formula & symmetry & method & remark & energy of mixing ΔE$_{mix}$ (reference states: ZrS and ZrSe, both in space group P4/nmm) [meV atom⁻¹] \\
\hline
Zr$_4$SeS$_3$ & #107 & GGA-PBEsol & doubtful & 21.51 \\